Computed values

a Si dangling bond (backed by two Ge and one O) with added NH2 near the interface of HfO2/SiO2 on Si0.75Ge0.25(001) strained to Si (d = 0.4 Å from interface 4 into Si₀.₇₅Ge₀.₂₅, lower Si₀.₇₅Ge₀.₂₅(001)/SiO₂ interface) was studied in r²SCAN (remark: one site in one model; the site was built around H, so may be tight; a lower structure may be missing; not checked against measurements), where its binding energy with respect to a gas-phase NH₂ radical, positive when bound, with charge q = 0 before and after equals 4.30 eV, its binding energy (positive if bound) relative to a free NH2 radical (Fermi level at the VBM of Si0.75Ge0.25) equals 4.30 eV, its binding energy (positive if bound) relative to a free NH2 radical (Fermi level at mid-gap of Si0.75Ge0.25) equals 4.30 eV and its binding energy (positive if bound) relative to a free NH2 radical (Fermi level at the CBM of Si0.75Ge0.25) equals 4.21 eV.

the nitrogen-on-oxygen substitutional defect in amorphous indium-gallium-zinc oxide (In:Ga:Zn molar ratio of 3:1:1) (on a fourfold-coordinated O site with In neighbors at 2.12, 2.24, 2.34 and 2.37 Å in the defect-free host) was studied in HSE06 (remark: a learned potential made the glass; not checked against measurements, and a related check on crystals missed; a single hole may be bound too weakly; one site in one model), where its E_CBM - E(−1/0) equals 0.74 eV and its E(−1/0) - E_VBM equals 1.45 eV.

interstitial F in a stack of monoclinic HfO₂(010) between TiN(001) electrodes with 3.7 extra O per nm² (2.6 Å from the outermost atomic plane of the electrode at interface 1, 9.4×10¹³ cm⁻²) was studied in r²SCAN (remark: one site in one model; includes a wider rearrangement of the stack; not checked against measurements), where its E_form (E_F = electrode Fermi level, μ referenced to molecular F₂) equals -3.30 eV.

A Zn atom (bonded to 4 O; 3.58 Å from the defect) at interstitial H (charge -1; as a hydroxyl; nearest metals Ga at 2.2 Å, Zn at 2.4 Å, Ga at 2.4 Å, In at 2.9 Å and Ga at 3.0 Å) in InGaZnO₄ in the amorphous state was studied in HSE06 on r2SCAN geometries (remark: such values missed their lab check; a learned potential made the glass; metals trap two of the electrons, and in HSE06 such forms are almost never as stable as charge +1; includes a lasting rearrangement of the glass), where its nuclear quadrupole coupling constant C_Q of ⁶⁷Zn equals -15.1 MHz.

monoclinic (P21/c) HfO₂ with La on 3.12% and Al on 3.12% of cation sites and compensating vacancies on 1.56% of O sites (zero pressure, one Hf₃₀LaAlO₆₃ SQS) was studied in LDA (remark: not checked against measurements), where its short lattice constant of the pseudocubic cell equals 5.053 angstrom, its median of the three pseudocubic lattice parameters equals 5.132 angstrom and its long-axis lattice parameter of the pseudocubic cell equals 5.227 angstrom.

Substitutional ruthenium on the nitrogen site (Ru_N) in N1 Nb2 [P3̄1m] (most favorable crystallographically distinct site, rich conditions limited only by the pure elements or spontaneous vacancies, no other intermetallics or compounds included) was studied in r²SCAN (remark: not checked against measurements), where its solution energy of Ru under Nb-rich conditions, relative to bulk Ru equals 3.80 eV and its solution energy of Ru under N-rich conditions, relative to bulk Ru equals 6.95 eV.

Within DD-RSH-CAM, tantalum at an interstitial site (Taᵢ) in alpha-Ga₂O₃ [R3̄c] (remark: this charge state isn't settled) is found to have a minimum Ta–O interatomic distance in charge state +5 of 1.85 angstrom, a minimum Ta–O interatomic distance in charge state +3 of 1.90 angstrom and a minimum Ta–O interatomic distance in charge state +2 of 2.05 angstrom.

Within HSE06 ΔSCF on r2SCAN geometries, a Zn atom (neighbours O at 1.93, 1.95 and 2.00 Å; H at 1.76 Å; nearest metal Zn at 3.08 Å; 1.76 Å from the defect) at an O vacancy holding one H (charge +1; as H on metal; the missing O was bonded to 1 In and 3 Zn; nearest metals Zn at 1.9 Å, Zn at 1.9 Å, Zn at 1.9 Å, In at 2.4 Å and Zn at 3.4 Å) in amorphous In-Ga-Zn oxide (In:Ga:Zn = 1:1:4) (remark: not checked against measurements; a learned potential made the glass; without the cell's charged background, about 0.2 eV higher per unit of positive charge) is found to have a Zn 2p core-level binding energy shift relative to the Zn average in the defect-free film of 0.38 eV.

An In atom (with a share of the trapped electrons; neighbours O at 2.20, 2.24, 2.24, 2.32 and 2.39 Å; nearest metal Zn at 2.87 Å; 1.86 Å from the defect) at an O vacancy (charge 0; the missing O was bonded to 2 In, 1 Ga and 1 Zn; nearest metals Zn at 1.5 Å, In at 1.9 Å, Ga at 2.5 Å, In at 2.6 Å and Zn at 3.1 Å) in amorphous In-Ga-Zn oxide (In:Ga:Zn = 2:1:2) was studied in HSE06 on r2SCAN geometries (remark: such values missed their lab check, which had only other elements; a learned potential made the glass), where its C_Q(¹¹⁵In) equals 151 MHz and its η (EFG) equals 0.35.

Within r2SCAN+rVV10, MgCp2 adsorbed on bare Co(0001) (1.19 intact molecules per nm²) (remark: partly dissociated, with a bond stretched by over 18%; at best metastable, as a reacted form is lower in r2SCAN+rVV10) is found to have a distortion energy of the surface on adsorption of 0.33 eV, an adsorbate distortion energy of 3.27 eV, an interaction term of the adsorption energy, with adsorbate and surface in their deformed geometries of -5.15 eV and a nonlocal correlation contribution to the adsorption energy (dispersion) of -0.97 eV.

wurtzite-structure AlN with 4.17% of its cation sites occupied by Sc (zero stress, one Al₄₆Sc₂N₄₈ special quasirandom structure (SQS), single-domain) was studied in HSE06, where its e33 equals 1.63 C m⁻², its e31 equals -0.62 C m⁻², its e15 equals -0.32 C m⁻² and its e31,f piezoelectric coefficient of a substrate-clamped film equals -1.15 C m⁻².

Within PBEsol, (Ca, Si)-codoped w-AlN with Ca on 8.33% and Si on 8.33% of cation sites (Al₄₀Ca₄Si₄N₄₈ SQS (one configuration), (0001) film strained biaxially by +2%, homogeneous +P to -P or reverse switching through the layered hexagonal structure) (remark: the same calculation in r2SCAN+rVV10 missed its lab check; real films switch at far lower fields) is found to have an intrinsic coercive field from max. dE/dP along the path, forward switching of 28.4 MV/cm and an intrinsic coercive field for backward switching, from the steepest slope of the energy path of 28.7 MV/cm.

GaN in the flat-layer P6_3/mmc-type hexagonal structure (planarity imposed), with Zn on 4.17% and Si on 4.17% of cation sites (zero pressure, one Ga₄₄Zn₂Si₂N₄₈ SQS) was studied in r2SCAN+rVV10, where its effective number of nearest neighbors of N equals 3.5 and its mean bond length around N equals 1.929 angstrom.

the gas-phase dissociative ionization e⁻ + SiBr(OMe)3 → SiBr(OMe)2 + OCH3⁺ (rearranged) + 2 e⁻ was studied in B2GP-PLYP-D3(BJ)//ωB97X-D3(BJ) (remark: not checked against measurements), where its thermodynamic threshold energy at 0 K equals 12.34 eV.

Within dielectric-dependent range-separated hybrid r2SCAN, Sb adatom on free-standing monolayer h-BN (remark: the conduction band edge is a weakly bound state; such values missed their lab check) is found to have an E_CBM - E(0/+1) of 6.01 eV and an E_CBM - E(−1/0) of 1.44 eV.

Pt on Si's site next to interstitial H in diamond cubic Si [Fd-3m] (net spin 1 μB at charge 0 and 0 μB at charge -1) was studied in r²SCAN (remark: the spin is unsure; such values missed their lab check), where its reorganisation energy λ for q = 0, starting at the q = -1 equilibrium geometry equals 0.12 eV, its Huang–Rhys factor S for relaxation in charge state 0 from the geometry of charge state -1 equals 11, its effective phonon energy ħΩ in charge state 0, along the 0/-1 configuration coordinate equals 11 meV, its reorganisation energy λ for q = -1, starting at the q = 0 equilibrium geometry equals 0.12 eV, its Huang–Rhys factor S for relaxation in charge state -1 from the geometry of charge state 0 equals 7.9 and its effective phonon energy ħΩ in charge state -1, along the 0/-1 configuration coordinate equals 15 meV.

A Br atom (bonded to Hf) of intact adsorbed HfBr4 on Mo(110), with half a layer of O in threefold hollows (2×1) (coverage 0.89 per nm²) was studied in PBEsol ΔSCF on r2SCAN+rVV10 geometries (remark: its lab check passed, but had no case like this; partly dissociated, with a bond stretched by over 18%), where its binding energy E_b of the bromine 3d5/2 level with respect to the Fermi energy after calibration to one experimental line equals 69.05 eV.

Within PBE0-D3(BJ)/SMD//B3LYP-D4, the Si-N cleavage reaction in silicon nitride wet etching by aqueous OH⁻ (model cluster Si(NH₂)(OH)₂-NHSiH₃) (3 added explicit waters, c(etchant) = 1 mol/L, along the associative path) (remark: this method missed its lab check; probably overstates the barrier, as another protonated group would leave first; ωB97M-V's Si-N barriers are far below those from measured etch rates) is found to have an effective activation Gibbs energy at 25 °C (maximum rise above the lowest preceding minimum, reactants included) of 50.5 kJ mol⁻¹ and a log10 of the per-bond transition state theory rate in s⁻¹ at 25 °C in 1 M etchant of 4.0.

an adlayer of AlCl on Al/Co-terminated CoAl(110) (0.91 nm² cell) was studied in RPBE//rev-vdW-DF2 (remark: not checked against measurements; lies above a mixture of thinner and denser layers in rev-vdW-DF2), where its coverage-averaged adsorption energy at 2.2/nm², per adsorbate, negative when stable equals -2.63 eV, its coverage-averaged adsorption energy at 3.3/nm², per adsorbate, negative when stable equals -2.62 eV, its coverage-averaged adsorption energy at 4.4/nm², per adsorbate, negative when stable equals -2.63 eV and its coverage-averaged adsorption energy at 5.5/nm², per adsorbate, negative when stable equals -2.55 eV.

Within PBE0-D3(BJ)//ωB97X-D3(BJ), the gas-phase dissociation HfCpMe → HfMe + Cp (remark: not checked against measurements) is found to have a bond dissociation energy D_0 of 4.38 eV.

MoOCl4 adsorbed on a full inhibitor layer of ethanol (bound by EtOH + OH* → C2H5O* + H2O; 3.4 per nm²), less one molecule per cell, on amorphous SiO₂ with 4.1 OH/nm² (A = 1.45 nm² per cell) was studied in transition-state theory on HSE06-D3(BJ)//r2SCAN+rVV10 (remark: not checked against measurements; one patch of a glass that a learned potential made; the slab has a lower form; with estimated vibrations), where its Arrhenius activation energy of molecular desorption at 400 °C equals 1.06 eV, its log10(k_des/s⁻¹) for molecular desorption at 250 °C equals 8.0, its log10(k_des/s⁻¹) for molecular desorption at 400 °C equals 10.3 and its log10(k_des/s⁻¹) for molecular desorption at 550 °C equals 11.7.

the reaction RhI2* → RhI* + I* on Rh(111) was studied in harmonic transition-state theory on rev-vdW-DF2 (remark: this method missed its lab check on barriers; the saddle has no imaginary mode on a rigid slab), where its log10 k_f(200 °C) in s⁻¹ equals 8.7, its log10 k_f(300 °C) in s⁻¹ equals 9.3, its log10 k_f(400 °C) in s⁻¹ equals 9.8 and its log10 k_b (s⁻¹ per site, unit coverages) at 300 °C equals 11.6.

Within scalar-relativistic MP2, the Mn–As pair (neutral atoms, isolated) (state: lowest found, energy reference: free atoms) (remark: not checked against measurements) is found to have an energy relative to the separated atoms at R = 0.9 Å of 170.0 eV, an energy relative to the separated atoms at R = 1.3 Å of 27.70 eV, an energy relative to the separated atoms at R = 1.4 Å of 17.54 eV, an energy relative to the separated atoms at R = 1.5 Å of 10.91 eV, an energy relative to the separated atoms at R = 1.6 Å of 7.287 eV and an energy relative to the separated atoms at R = 1.8 Å of 2.908 eV.

A surface Hf atom (bonded to 4 F and 4 O; 2.2 Å below the adsorbate-free surface's top heavy atom) beside intact adsorbed RuO4 on fluorinated monoclinic HfO2(-111), with 18.3 F per nm² (coverage 0.76 per nm²) was studied in HSE06 ΔSCF on r2SCAN+rVV10 geometries (remark: its lab check passed, but had no case like this; the surface is metastable, as it has a lower form; a bond of the surface opens; less sure for a transition metal in a compound), where its Hf 4f7/2 binding energy shift relative to the substrate peak equals 1.06 eV.

Within ωB97M-V/SMD//B3LYP-D4, the aqueous cleavage of the Si-O bond of Si(CH3)3-OSi(OH)3 (a cluster model of a silylated oxide or low-k film) by HCl (reactants plus 3 explicit H2O, preformed etchant complex conc. 1 M, direct non-adduct route) (remark: this method missed its lab check) is found to have an electronic energy of the entrance-channel complex relative to the separated-reactant asymptote of -49.4 kJ mol⁻¹, an electronic energy of the transition state relative to the separated reactants (Si-Cl forms, Si-O breaks and H transfer) of 34.4 kJ/mol and a product complex (PC) electronic energy relative to infinitely separated reactants of -11.4 kJ mol⁻¹.

the first TS of Sn-O cleavage (SnO₂ cluster model Sn(OH)₃-OSn(OH)₃, etching species F⁻, aqueous) (1 further explicit water, etchant at 1 mol/L, a path on which the metal first binds the new group; at this point: Sn-F forms and H transfer) was studied in ωB97M-V/SMD//B3LYP-D4, where its Wiberg bond order (WBO) of the tin–oxygen bond to the leaving group equals 0.75, its IAO atomic charge at the Sn centre equals 1.96 e, its IAO charge q(O) of the leaving atom equals -1.05 e and its Wiberg index of the developing Sn···F bond equals 0.07.

Within r2SCAN with half a core hole, an O atom (neighbours Zn at 1.96 Å (which has 4 O), Zn at 1.97 Å (4 O), Zn at 1.98 Å (4 O), Zn at 2.01 Å (4 O)) in amorphous In-Ga-Zn-O (In:Ga:Zn = 3:1:2) (1 eV broadening applied, energies calibrated with the experimental ZnO peak, for defect-free quenched realization 3 after reorganising to a lower-energy structure) (remark: not checked against measurements; a learned potential made the glass) is found to have an O K-edge absorption cross section at the 1st of 2 peaks of 1.49 Mb and an O K-edge XAS peak cross-section (peak 2 of 2) of 0.75 Mb.

gaseous TeMe(SMe)⁻ (doublet, anion of: (methanethiolato)(methyl)tellurium) was studied in ωB97X-D3(BJ), where its central atom–ligand distance d(Te–C) equals 2.145 angstrom, its r(Te-S) equals 2.892 angstrom and its C–Te–S angle equals 82 °.

Within HSE06, wurtzite-structure Al₀.₆₇Sc₀.₃₃N with 2.08% of its cation sites occupied by B (zero pressure, one Al₃₁Sc₁₆BN₄₈ SQS) (remark: not checked against measurements) is found to have a unit-cell parameter a of 3.264 angstrom and a c of 4.956 angstrom.

an isolated pair of neutral S and Zn atoms (lowest electronic state found, classical scattering by the repulsive part of the potential, by centre-of-mass energy) was studied in scalar-relativistic LDA (remark: not checked against measurements), where its cross section for momentum transfer at an energy of 100 eV equals 3.01 Å², its cross section for momentum transfer at an energy of 300 eV equals 1.80 Å², its cross section for momentum transfer at an energy of 1000 eV equals 0.954 Å² and its cross section for momentum transfer at an energy of 3000 eV equals 0.451 Å².

Within LAK on r2SCAN geometries, an O atom (bonded to 4 In at 2.05 to 2.20 Å) in In₂O₃ in the amorphous state (pristine, quenched model 1) (remark: such values missed their lab check; a learned potential made the glass) is found to have a C_Q(¹⁷O) of 2.92 MHz.

the polar Pca2₁ phase of HfO₂ with 12.5 cat.% Eu and compensating vacancies on 3.12% of O sites (zero pressure, one Hf₂₈Eu₄O₆₂ SQS) was studied in HSE06 (remark: not checked against measurements), where its Hill-averaged bulk modulus equals 197 GPa and its Hill-averaged shear modulus equals 91 GPa.